K2Cd2OSe2 (C2/m), (010) in-plane biaxial strain of -3% / SevenNet-0 (machine-learned potential) / atomic volume: 26 Å³/atom
InAlPAs (Cc) / TM / atomic volume: 24 Å³/atom
WMo3 (C2/m) / r²SCAN+rVV10 / atomic volume: 16 Å³/atom
Ti4BC3 (Cm) / r²SCAN / atomic volume: 10 Å³/atom
MnInGaTe4 (I-4) / HSE06 (remark: not the ground state) / atomic volume: 34 Å³/atom
Pd3Au (I4/mmm), under 8 GPa / GGA-PBEsol / atomic volume: 15 Å³/atom
RhGaS (Pmn2_1) / GGA-PBEsol / atomic volume: 16 Å³/atom
ScCu5S (P4/mmm) / HSE06 / atomic volume: 15 Å³/atom
Cu3ScIn2O6 (C2/m) / GGA-PBEsol (remark: doubtful: it relaxed to a cell whose proportions differ from the given one's by over 8%) / atomic volume: 13 Å³/atom
GaAl3AsSb3 (R3m), uniaxial [1-100] strain of -1.5% / PET-OMat-S+D3(BJ) (machine-learned potential) / atomic volume: 27 Å³/atom
Al3BP4 (P-4m2) / GGA-PBEsol / atomic volume: 18 Å³/atom
YTlSe2 (R-3m) / SOGGA / atomic volume: 27 Å³/atom